compound; space group; case; method; result
orthorhombic Al2GaLa2As; Imm2, #44; -; DFT-PBEsol; density of states within about 0.2 eV of the Fermi energy 0.234 states/eV per atom
W3NbS8; -; sheet, uniaxial ε = +2.4% along the shortest lattice translation; GFN1-xTB (tight binding); "density of states within about 0.2 eV of the Fermi energy 0.495 states/eV per atom; energy relative to the unstrained structure 4.524 meV per atom; in-plane uniaxial stress (+ tensile, − compressive) 2.034 N/m"
trigonal ZrTaN2; P3m1, #156; in the unit cell of TaNbN2; DFT-PBE; "density of states within about 0.2 eV of the Fermi energy 0.710 states/eV per atom; Fermi velocity averaged over the Fermi surface 2.946 10⁵ m/s"
tetragonal Ni3Co3Li2C2; P-4m2, #115; in the unit cell of Mg2Co3Ni3C2; RPBE; "density of states within about 0.2 eV of the Fermi energy 0.792 states/eV per atom; electron spin polarization in an energy window around EF -40.92 %; largest on-site spin moment 0.632 Bohr magnetons"